At the r²SCAN on HSE06 geometries level, an interstitial Be atom (Be_i) in diamond cubic Si (charge +1, spin 1/2, about D3d symmetry, nucleus: Si with 4 Si at 2.35 to 2.36 Å, 5.24 Å from the atom with the most spin, mean of 12 alike) (remark: the isotropic part lacks core polarization) shows a ²⁹Si isotropic hyperfine coupling constant of -4.48 MHz and an anisotropic ²⁹Si hyperfine constant b (A∥ = a + 2b) of -0.67 MHz.
According to LDA + Landauer transport, Mn on Si sites of the (131) twin boundary in the C54 polymorph of TiSi2 (solute density 2.74 per nm², axis labels chosen so that a < b < c) (remark: the same calculation in r2SCAN missed its lab check on pure metals' clean boundaries; what a magnetic solute adds depends strongly on the functional; may not be converged) has a change in specific resistance relative to the clean grain boundary of 0.13 fΩ m², a Sharvin-corrected specific resistance of 2.07 fΩ m², a mean electron reflection probability of 56.3 % and a Landauer G/A of 0.2719 ×10¹⁵ S/m².
According to optB88-vdW//rev-vdW-DF2, dissociation of adsorbed Si2H6 into 2 adsorbed SiH3 on the Si-terminated NbSi2(10-12) surface precovered with 9.1 Cl per nm² (surface cell area 1.53 nm²) (remark: the same calculation in rev-vdW-DF2 missed its lab check on clean surfaces' barriers; the layer has a lower arrangement that the search missed; the surface itself rearranges; counts from the reactant's rearranged layer; the top may be too high, as its layer is in a higher form than the reactant's; the search may have missed a lower arrangement of the layer; may include a further rebuilding of the surface; getting through the layer probably has a higher barrier; only an estimate, as no saddle converged; it binds differently on the clean surface; the clean surface's value is doubtful) has a difference in gas-referenced transition-state energy between the covered and clean surfaces (covered − clean) of 1.74 eV.
According to PBEsol ΔSCF on HSE06 geometries, a Ga atom (bonded to 3 N at 1.87 to 1.89 Å; 3.1 Å from the defect's centre; 1.1 Å into the GaN from the interface at the Ga face (0001) of GaN) at an O vacancy with added F (charge +1; 1.0 Å into the amorphous SiO2 from the interface at the Ga face (0001) of GaN) in a stack of SiO2 on the polar faces of GaN (remark: atoms' shifts narrowly missed their lab check; one small model of the interface) has a Ga 2p core-level shift relative to the same atom in the defect-free structure of 0.69 eV, an initial-state contribution to the Ga 2p core-level shift relative to the same atom without the defect of 0.85 eV and a screening part of the defect-induced Ga 2p core-level shift (same atom, with vs. without the defect) of -0.16 eV.